Calculated properties

## T2-MgAl2C2 (P-3m1), biaxially strained by -2.4% in the (11-20) plane
DFT-PBEsol results
remark: doubtful: the k-points may have missed a band edge, or a crossing of bands
electron band mass: 0.39 m_0

## Nb4CN3 (Fmm2)
DFT-PBE results
mean density of states in a window of roughly ±0.4 eV centred on E_F: 0.348 states/eV per atom

## Sc3Si2N3O4 (I-4m2)
DFT-PBEsol results
mean atomic volume: 9.4 Å3/atom

## AuBiAsI (R3m)
HSE06@PBE results
calculated minimum vertical band gap: 1.039 eV